Calculated properties

Task: estimate the LAK on r²SCAN geometries result for an O atom (bonded to 2 In and 1 Ga; 2.58 Å from the defect) at interstitial H (charge +1; as a hydroxyl; nearest metals In at 2.6 Å, Ga at 2.6 Å, In at 2.7 Å, In at 2.8 Å and In at 3.5 Å) in a-InGaO (In:Ga = 2:1) (remark: such values missed their lab check; a learned potential made the glass).
Answer: ¹⁷O quadrupole coupling C_Q (eQV_zz/h) 3.27 MHz

Q: What does r²SCAN with semicore states give for an O atom (bonded to 3 Ga at 1.86 to 1.91 Å) in a-InGaO (In:Ga = 1:5) (no defects, quench #6) (remark: such values missed their lab check; a learned potential made the glass)?
A: The ¹⁷O quadrupole coupling C_Q (eQV_zz/h) is 7.23 MHz.

Task: estimate the LAK on r²SCAN geometries result for an O atom (bonded to 1 In and 2 Zn at 1.93 to 2.06 Å) in a-In–Ga–Zn–O with cation ratio In:Ga:Zn = 3:2:1 (no defects, quench #4) (remark: such values missed their lab check; a learned potential made the glass).
Answer: ¹⁷O quadrupole coupling C_Q (eQV_zz/h) 3.30 MHz

Task: estimate the HSE06 on r²SCAN geometries result for an O atom (bonded to 1 Ga and 2 Zn; 3.78 Å from the defect) at an O vacancy holding one H (charge +1; as H on metal; the missing O was bonded to 1 Ga and 3 Zn; nearest metals Ga at 1.8 Å, Zn at 2.0 Å, Zn at 2.3 Å, Zn at 3.1 Å and Ga at 3.4 Å) in a-GaZnO (Ga:Zn = 1:2) (remark: such values missed their lab check; a learned potential made the glass; includes a lasting rearrangement of the glass).
Answer: ¹⁷O quadrupole coupling C_Q (eQV_zz/h) 4.61 MHz

Task: estimate the LAK on r²SCAN geometries result for an O atom (bonded to 3 Ga; 3.10 Å from the defect) at an O vacancy holding one H (charge +1; as H on metal; the missing O was bonded to 3 Ga; nearest metals Ga at 1.8 Å, Ga at 1.8 Å, Ga at 3.3 Å, Ga at 3.4 Å and Ga at 3.4 Å) in a-In–Ga–Zn–O with cation ratio In:Ga:Zn = 1:3:2 (remark: such values missed their lab check; a learned potential made the glass).
Answer: ¹⁷O quadrupole coupling C_Q (eQV_zz/h) -5.12 MHz

Q: What does LAK on r²SCAN geometries give for an O atom (bonded to 3 Ga; 3.53 Å from the defect) at an O vacancy (charge +2; the missing O was bonded to 2 Ga and 1 Zn; nearest metals Ga at 2.7 Å, Ga at 3.2 Å, Ga at 3.3 Å, Zn at 3.4 Å and Ga at 3.5 Å) in a-GaZnO (Ga:Zn = 1:1) (remark: such values missed their lab check; a learned potential made the glass; includes a lasting rearrangement of the glass)?
A: The ¹⁷O quadrupole coupling C_Q (eQV_zz/h) is 4.98 MHz.

Task: estimate the r²SCAN result for an O atom (bonded to 2 Ga; to 2 Ga and 1 Zn without the defect; 3.84 Å from the defect) at interstitial H (charge -1; as a hydroxyl; nearest metals Ga at 2.3 Å, Ga at 2.4 Å, Ga at 2.6 Å, Ga at 2.7 Å and Zn at 3.1 Å) in amorphous Ga-Zn oxide (Ga:Zn = 5:1) (remark: such values missed their lab check; a learned potential made the glass; metals trap two of the electrons; the sign means little, as η is near 1).
Answer: ¹⁷O quadrupole coupling C_Q (eQV_zz/h) -4.61 MHz and ηQ 0.94

Task: estimate the r²SCAN result for an O atom (bonded to 1 In, 1 Ga and 1 Zn; 2.81 Å from the defect) at interstitial H (charge +1; as a hydroxyl; nearest metals In at 2.7 Å, In at 2.8 Å, Zn at 2.8 Å, Zn at 2.8 Å and Ga at 3.1 Å) in amorphous In-Ga-Zn oxide (In:Ga:Zn = 2:1:3) (remark: such values missed their lab check; a learned potential made the glass; includes a lasting rearrangement of the glass).
Answer: ¹⁷O quadrupole coupling C_Q (eQV_zz/h) 5.43 MHz and ηQ 0.19

Q: What does HSE06 on r²SCAN geometries give for an O atom (bonded to 4 In; 3.94 Å from the defect) at an O vacancy holding one H (charge -1; as H on metal; the missing O was bonded to 2 In and 2 Zn; nearest metals Zn at 1.8 Å, In at 1.9 Å, In at 1.9 Å, Zn at 2.5 Å and Zn at 3.1 Å) in a-In–Ga–Zn–O with cation ratio In:Ga:Zn = 5:1:6 (remark: such values missed their lab check; a learned potential made the glass; the structure isn't a minimum in HSE06; metals trap two of the electrons, and in HSE06 such forms are almost never as stable as charge +1; the sign means little, as η is near 1)?
A: The ¹⁷O quadrupole coupling C_Q (eQV_zz/h) is -1.35 MHz.

Q: What does HSE06 on r²SCAN geometries give for an O atom (bonded to 2 Ga and 1 Zn; 2.53 Å from the defect) at interstitial H (charge -1; as a hydroxyl; nearest metals Ga at 2.4 Å, Zn at 2.4 Å, Zn at 2.5 Å, Ga at 3.0 Å and Ga at 3.4 Å) in a-GaZnO (Ga:Zn = 2:1) (remark: such values missed their lab check; a learned potential made the glass; metals trap two of the electrons; includes a lasting rearrangement of the glass)?
A: The ¹⁷O quadrupole coupling C_Q (eQV_zz/h) is 3.36 MHz.

Task: estimate the r²SCAN result for an O atom (bonded to 1 In and 2 Zn; 3.86 Å from the defect) at an O vacancy with one H 2.3 Å away (charge +1; as H on metal; the missing O was bonded to 1 In, 1 Ga and 1 Zn; the metals nearest to the vacant site are In at 2.1 Å, Zn at 2.4 Å, Ga at 3.3 Å, In at 3.5 Å and Zn at 3.7 Å) in amorphous InGaZnO4 of low density (5.24 g/cm³) (remark: such values missed their lab check; a learned potential made the glass; includes a lasting rearrangement of the glass).
Answer: ¹⁷O quadrupole coupling C_Q (eQV_zz/h) 2.57 MHz and ηQ 0.59

Q: What does r²SCAN give for an O atom (neighbours Zn at 1.89 Å (which has 3 O), Zn at 1.94 Å (4 O), Zn at 1.98 Å (4 O), Zn at 2.00 Å (4 O); 3.04 Å from the defect) at an O vacancy (charge +2; the missing O was bonded to 1 In and 3 Zn; nearest metals Zn at 2.4 Å, Zn at 2.5 Å, Zn at 2.7 Å, Zn at 3.1 Å and In at 3.1 Å) in amorphous In-Zn oxide (In:Zn = 1:5) (remark: such values missed their lab check; a learned potential made the glass; includes a lasting rearrangement of the glass)?
A: The ¹⁷O quadrupole coupling C_Q (eQV_zz/h) is 3.02 MHz and the ηQ is 0.70.